Simulation summary

We ran DFT (r2SCAN) on K3NaAg2SbBi (Pm) (Pm order with 52% unlike pairs) (remark: doubtful: a label or description may not fit the structure that was computed) and found that its relative energy taking the Pm atomic ordering with 48% unlike-species pairs as zero is 1.686 meV atom⁻¹.